Crystal; Case; Method; Ir–O(carboxyl) Wiberg bond index; Lowest Ir–OH2 Wiberg bond index; max Wiberg BO for Ir–aqua bonds
[Ir(C2O4)(H2O)4]+ in water; "octahedral, singlet, ligand bound by 2 carboxyl O; ligand, in any protonation state: oxalate"; ωB97M-V/SMD//B3LYP-D4 with no outer waters; 0.47; 0.33; 0.38